formula; space group; system; theory; remark; smallest-magnitude principal value of the ⁹¹Zr hyperfine tensor [MHz]; ⁹¹Zr hyperfine interaction tensor eigenvalue of second-largest magnitude [MHz]; ⁹¹Zr principal hyperfine coupling constant of largest magnitude [MHz]
HfZrO4; Pc; La on Hf's site next to a vacancy of O, polar orthorhombic phase, Hf and Zr in alternate (001) planes, charge 0, spin 1/2, on the O site with 2 Hf and 1 Zr at a mean 2.11 Å, about C1 symmetry, nucleus: Zr with 6 O at 2.04 to 2.23 Å, with the most spin; HSE06; "the isotropic part is numerically unsure by about 3 MHz; the isotropic part lacks core polarization"; -80.2; -85.1; -127
baddeleyite (ZrO2); -; Ru(Zr), charge +1, spin 3/2, about C1 symmetry, nucleus: Zr with 7 O at 2.04 to 2.25 Å, 3.2 Å from the atom with the most spin; HSE06; "hardly checked against measurements for such a metal; the isotropic part is numerically unsure by about 3 MHz; the isotropic part lacks core polarization"; -5.85; -6.35; -9.03
AlN; -; Zr(Al)–Ca(Al) complex, charge +1, spin 1/2, about C1 symmetry, nucleus: Zr with 4 N at 1.99 to 2.07 Å, part of the defect, 4.73 Å from the atom with the most spin; HSE06; "the isotropic part is numerically unsure by about 3 MHz; the isotropic part lacks core polarization"; -0.06; 0.07; 0.17
ZrSiO4; I41/amd; N on O's site next to a vacancy of O, charge 0, spin 1/2, about Cs symmetry, nucleus: Zr with 6 O at 2.07 to 2.27 Å and 1 N at 2.12 Å, 3.06 Å from the atom with the most spin; HSE06; "this charge is never the stable one; the isotropic part is numerically unsure by about 3 MHz; the isotropic part lacks core polarization"; 8.84; 14.0; 16.1